Simulation summary

| compound | symmetry | theory | calculated blueshift of the absorption onset from the bandgap [eV] | direct absorption onset at α = 10 μm⁻¹ [eV] | direct-transition absorption coefficient α(589 nm) [per μm] | theoretical maximum power conversion efficiency of a 0.5 μm thick solar cell from direct absorption [%] |
|---|---|---|---|---|---|---|
| Mg₂Te₃ | C2/c | r2SCAN+rVV10 shifted to the HSE06 gap | 0.28 | 2.28 | 0.00 | 16.6 |
| Bi(SH)S | Pnma | r2SCAN+rVV10 shifted to the HSE06 gap | 0.33 | 3.03 | 0.00 | 5.5 |
| AgVS₂ | C2/m | r2SCAN shifted to the HSE06 gap | 0.11 | 1.91 | 32 | 28.0 |
| KCu₂TaSe₄ | Ama2 | r2SCAN+rVV10 shifted to the HSE06 gap | 0.27 | 3.09 | 0.00 | 7.8 |
| IrI₂Br | C2/m | r2SCAN+rVV10 shifted to the HSE06 gap | 0.28 | 2.84 | 0.00 | 10.7 |
| Ba₂TiVO₆ | I4/mmm | r2SCAN+U shifted to the HSE06 gap | 1.17 | 3.83 | 0.00 | 2.5 |
| La3AlCrSe7 | P1 | r2SCAN+rVV10 shifted to the HSE06 gap | 0.07 | 1.88 | 0.062 | 16.4 |
| Ca₃In₂P₄ | Pnnm | r2SCAN shifted to the HSE06 gap | 0.17 | 2.77 | 2.6 | 26.3 |